Computed values

r2SCAN+rVV10 run on Au₂ClCs₆H₃ [C2/m] finished: n(Cs 5p) per atom summed over filled states = 6.0, cesium 5p band centre (filled states only, valence band top at zero) = -9.26 eV, n(Au 5d) per atom summed over filled states = 9.9, gold 5d band centre (filled states only, valence band top at zero) = -2.86 eV, n(H 1s) per atom summed over filled states = 1.6, hydrogen 1s band centre (filled states only, valence band top at zero) = -1.42 eV
r2SCAN+rVV10 run on C₁₃H₉BF₂N₂S [Cc] finished: n(C 2p) per atom summed over filled states = 2.8, carbon 2p band centre (filled states only, valence band top at zero) = -4.78 eV, n(H 1s) per atom summed over filled states = 0.7, hydrogen 1s band centre (filled states only, valence band top at zero) = -6.44 eV, n(B 2p) per atom summed over filled states = 1.1, boron 2p band centre (filled states only, valence band top at zero) = -6.81 eV
r2SCAN+rVV10 run on AgBrF₂Hg [P2₁/m] finished: n(Ag 4d) per atom summed over filled states = 9.9, silver 4d band centre (filled states only, valence band top at zero) = -1.20 eV, n(Hg 5d) per atom summed over filled states = 9.9, mercury 5d band centre (filled states only, valence band top at zero) = -5.79 eV, n(Br 4p) per atom summed over filled states = 5.4, bromine 4p band centre (filled states only, valence band top at zero) = -2.91 eV
r2SCAN+U+rVV10 run on thallium tin vanadium bromide (TlSnVBr₆) [P312] finished: n(V 3d) per atom summed over filled states = 3.6, vanadium 3d band centre (filled states only, valence band top at zero) = -1.16 eV, n(Br 4p) per atom summed over filled states = 5.4, bromine 4p band centre (filled states only, valence band top at zero) = -2.77 eV
r2SCAN+rVV10 run on β-Cl₃Tc finished: n(Tc 4d) per atom summed over filled states = 5.6, technetium 4d band centre (filled states only, valence band top at zero) = -2.93 eV, n(Cl 3p) per atom summed over filled states = 5.3, chlorine 3p band centre (filled states only, valence band top at zero) = -4.42 eV
r2SCAN+rVV10 run on Bi₂F₂OS [Pmc2₁] finished: n(Bi 6s) per atom summed over filled states = 1.8, bismuth 6s band centre (filled states only, valence band top at zero) = -8.52 eV, n(Bi 6p) per atom summed over filled states = 1.4, bismuth 6p band centre (filled states only, valence band top at zero) = -3.41 eV, n(O 2p) per atom summed over filled states = 5.0, oxygen 2p band centre (filled states only, valence band top at zero) = -2.27 eV
r2SCAN+rVV10 run on C₁₁H₁₂O₅ [Cc] finished: n(C 2p) per atom summed over filled states = 2.6, carbon 2p band centre (filled states only, valence band top at zero) = -4.63 eV, n(H 1s) per atom summed over filled states = 0.7, hydrogen 1s band centre (filled states only, valence band top at zero) = -4.92 eV, n(O 2p) per atom summed over filled states = 4.4, oxygen 2p band centre (filled states only, valence band top at zero) = -3.40 eV
r2SCAN meta-GGA run on Y2PdPt3Ge4 [P-4m2] finished: n(Y 4d) per atom summed over filled states = 2.0, occupied Y 4d band center relative to the Fermi level = -2.70 eV, n(Pd 4d) per atom summed over filled states = 9.3, occupied Pd 4d band center relative to the Fermi level = -3.64 eV, n(Pt 5d) per atom summed over filled states = 8.9, occupied Pt 5d band center relative to the Fermi level = -4.25 eV
r2SCAN+rVV10 run on F₆H₈N₂Re [P-3m1] finished: n(F 2p) per atom summed over filled states = 5.6, fluorine 2p band centre (filled states only, valence band top at zero) = -5.03 eV
r2SCAN+rVV10 run on Ba₂La₄N₂Sb₃ [I4/mmm] finished: n(Ba 5p) per atom summed over filled states = 5.9, occupied Ba 5p band center relative to the Fermi level = -13.97 eV, n(La 5d) per atom summed over filled states = 1.8, occupied La 5d band center relative to the Fermi level = -2.51 eV, n(La 4f) per atom summed over filled states = 0.2, occupied La 4f band center relative to the Fermi level = -1.96 eV
r2SCAN+rVV10 run on C₁₉H₁₃BrO₃S [P-1] finished: n(S 3p) per atom summed over filled states = 1.6, sulfur 3p band centre (filled states only, valence band top at zero) = -7.77 eV, n(Br 4p) per atom summed over filled states = 5.1, bromine 4p band centre (filled states only, valence band top at zero) = -2.85 eV
r2SCAN+rVV10 run on francium yttrium sulfide (FrYS₂) [R-3m] finished: n(Y 4d) per atom summed over filled states = 1.7, n(S 3p) per atom summed over filled states = 5.0, sulfur 3p band centre (filled states only, valence band top at zero) = -1.35 eV
r2SCAN+U run on barium plutonium oxide (BaPuO₄) [Pbcm] finished: n(O 2p) per atom summed over filled states = 4.6, oxygen 2p band centre (filled states only, valence band top at zero) = -2.69 eV
r2SCAN meta-GGA run on C₃Hf₂S₃Sc₄ [C2/c] finished: n(Sc 3d) per atom summed over filled states = 1.8, occupied Sc 3d band center relative to the Fermi level = -3.36 eV, n(Hf 5d) per atom summed over filled states = 2.8, n(C 2p) per atom summed over filled states = 3.5, occupied C 2p band center relative to the Fermi level = -2.81 eV, n(S 3p) per atom summed over filled states = 4.7
r2SCAN+rVV10 run on C₃H₅N₃O₄S [P-1] finished: n(N 2p) per atom summed over filled states = 3.8, nitrogen 2p band centre (filled states only, valence band top at zero) = -4.51 eV, n(S 3p) per atom summed over filled states = 1.5, sulfur 3p band centre (filled states only, valence band top at zero) = -6.72 eV
r2SCAN+U run on CrO₆PdSb [P4₂nm] finished: n(Sb 5p) per atom summed over filled states = 1.0, antimony 5p band centre (filled states only, valence band top at zero) = -5.73 eV, n(O 2p) per atom summed over filled states = 5.0, oxygen 2p band centre (filled states only, valence band top at zero) = -3.69 eV
r2SCAN meta-GGA run on PbPt(PO4)2 [C2/m] finished: n(Pb 6s) per atom summed over filled states = 2.0, lead 6s band centre (filled states only, valence band top at zero) = -5.59 eV, n(Pb 6p) per atom summed over filled states = 0.7, lead 6p band centre (filled states only, valence band top at zero) = -4.13 eV, n(Pt 5d) per atom summed over filled states = 7.6, platinum 5d band centre (filled states only, valence band top at zero) = -3.88 eV
r2SCAN meta-GGA run on Hf3Zr3FeSn2 [P-62m] finished: n(Hf 5d) per atom summed over filled states = 3.0, occupied Hf 5d band center relative to the Fermi level = -1.67 eV, n(Zr 4d) per atom summed over filled states = 3.1, occupied Zr 4d band center relative to the Fermi level = -1.55 eV, n(Fe 3d) per atom summed over filled states = 6.8, occupied Fe 3d band center relative to the Fermi level = -2.15 eV
r2SCAN meta-GGA run on Fe7Ga3 [C2/m] finished: n(Fe 3d) per atom summed over filled states = 6.8, occupied Fe 3d band center relative to the Fermi level = -2.73 eV, n(Ga 4s) per atom summed over filled states = 1.2, occupied Ga 4s band center relative to the Fermi level = -7.53 eV, n(Ga 4p) per atom summed over filled states = 2.7, occupied Ga 4p band center relative to the Fermi level = -4.08 eV
r2SCAN meta-GGA run on YAB (Al₃B₄O₁₂Y) finished: n(Y 4d) per atom summed over filled states = 1.1, yttrium 4d band centre (filled states only, valence band top at zero) = -3.10 eV, n(Al 3p) per atom summed over filled states = 0.7, aluminum 3p band centre (filled states only, valence band top at zero) = -4.48 eV, n(B 2p) per atom summed over filled states = 1.0, boron 2p band centre (filled states only, valence band top at zero) = -4.73 eV
r2SCAN meta-GGA run on intermetallic Ni₃Pt [Cmcm] finished: n(Ni 3d) per atom summed over filled states = 8.8, occupied Ni 3d band center relative to the Fermi level = -2.14 eV, n(Pt 5d) per atom summed over filled states = 9.0, occupied Pt 5d band center relative to the Fermi level = -4.17 eV
r2SCAN+rVV10 run on C₂H₆ClNO₄S₂ [P2₁/c] finished: n(C 2p) per atom summed over filled states = 3.4, carbon 2p band centre (filled states only, valence band top at zero) = -4.32 eV, n(H 1s) per atom summed over filled states = 0.6, hydrogen 1s band centre (filled states only, valence band top at zero) = -4.84 eV, n(O 2p) per atom summed over filled states = 4.8, oxygen 2p band centre (filled states only, valence band top at zero) = -2.92 eV
r2SCAN meta-GGA run on Ti4Fe2In5 [P2/m] finished: n(In 5p) per atom summed over filled states = 2.3, occupied In 5p band center relative to the Fermi level = -3.19 eV
r2SCAN meta-GGA run on intermetallic La₆IrIn₃ [Pnnm] finished: n(La 5d) per atom summed over filled states = 2.1, occupied La 5d band center relative to the Fermi level = -1.66 eV, n(La 4f) per atom summed over filled states = 0.2, occupied La 4f band center relative to the Fermi level = -1.31 eV, n(Ir 5d) per atom summed over filled states = 7.9, occupied Ir 5d band center relative to the Fermi level = -2.80 eV